Computed values

Compound  Space group  Method  Remark  Mixing enthalpy with respect to R3m TaS2 and R3m TaTe2 [meV/atom]
ordered TaTe0.75S1.25  Pm  PET-OMAD-S (machine-learned potential)  doubtful: it includes the strain energy of another functional's geometry  6.519